DFT results

According to LAK on r2SCAN geometries, an O atom (of a hydroxyl; neighbours Ga at 1.89 Å (which has 4 O), Zn at 2.01 Å (5 O); H at 0.971 Å; 0.97 Å from the defect) at interstitial H (charge +1; as a hydroxyl; nearest metals Zn at 2.2 Å, Ga at 2.4 Å, In at 2.7 Å, Ga at 2.8 Å and In at 2.9 Å) in InGaZnO4 in the amorphous state (remark: such values missed their lab check; a learned potential made the glass) has a quadrupole coupling C_Q of ¹⁷O of -6.67 MHz and a field-gradient asymmetry η of 0.45. According to ωB97M-V/C-PCM//B3LYP-D4 with no outer waters, the aqueous-phase conversion of [In(H2O)6]³⁺ to [In(C6H4NO2)(H2O)4]²⁺ by uptake of C6H4NO2⁻ and loss of 2 H2O (ligand, in any protonation state: picolinate) (remark: the same calculation in ωB97M-V/SMD missed its lab check) has a log10 of the binding constant at 25 °C of 25.9. At the r2SCAN+rVV10//rev-vdW-DF2 level, the decomposition AlFI2* → AlFI* + I* over Al-terminated γ-TiAl(110) (remark: the same calculation in rev-vdW-DF2 missed its lab check; the slab's lower magnetic state isn't used) shows an activation barrier from the adsorbed reactant of 0.21 eV and an energy of the transition state relative to the gas-phase reactant of -2.35 eV. At the optB88-vdW//rev-vdW-DF2 level, the reaction Ti(C6H6)* → Ti(cyclo[CCHCHCHCHCH])* + H* on Si-terminated TiSi(210) (axes b < c < a) (remark: the same calculation in rev-vdW-DF2 missed its lab check; the barrier may be too low, as DFT didn't follow the whole path) shows an activation barrier from the adsorbed reactant of 1.11 eV. At the r2SCAN+rVV10 level, tetragonal (P4mm) KNbO3(001) sandwiched between SrO-terminated SrMoO3(001) electrodes under short-circuit conditions (17 cation planes thick, ending in NbO2, cubic perovskite SrMoO3 strained to fit the film, abrupt single-domain model, planes counted from the interface that the polarization points away from) (remark: not checked against measurements) shows a mean cation Bader charge in cation plane 1 of 2.76 e, a mean cation Bader charge in cation plane 2 of 0.83 e, a mean cation Bader charge in cation plane 3 of 2.84 e, a mean cation Bader charge in cation plane 4 of 0.83 e, a mean cation Bader charge in cation plane 5 of 2.84 e and a mean cation Bader charge in cation plane 6 of 0.83 e. According to RPBE//rev-vdW-DF2, H2 adsorbed on the Co/Si termination of CoSi(100) (remark: the same calculation in rev-vdW-DF2 missed its lab check) has an adsorption energy (negative if bound) of -0.44 eV. According to DFT-HSE06, DB_N (back bonds to two Ga and one Al) near the interface of Al2O3 with (0001)-oriented Al0.25Ga0.75N (1.1 Å into the Al0.25Ga0.75N from interface 2, the N face, (000-1), of Al0.25Ga0.75N against Al2O3, total charge 0, reaction: N-H + H′2 → N-H′ + HH′) (remark: one path at one site in one model; not checked against measurements) has a forward barrier of 2.69 eV, a reverse barrier of 2.69 eV and a reaction energy (final less initial state) of 0.00 eV. According to DFT-r2SCAN, H at the coincidence interface between Ru(0001) and bcc Ta(110) (energetically preferred site, coverage of one solute per 0.76 nm², surface cells matched 6:5, misorientation 19.5°, Ta in-plane strains 0.2% and -1.8%) (remark: an idealized interface, with no sites tried inside the Ta) has a shortest H-Ta distance from the solute of 1.92 Å, a Bader charge of the H solute of -0.72 e and a Voronoi volume of the H solute of 10.3 Å³.